First-principles data

formula & space group & functional & calculated density [g/cm3] \\
\hline
KV$_{2}$SiO$_{6}$ & Cc, no. 9 & r²SCAN+U & 3.58 \\